Simulation summary

| Formula | Space group | Method | Atomic volume [Å³/atom] |
|---|---|---|---|
| RuNi3 | Pm-3m | WC | 11 |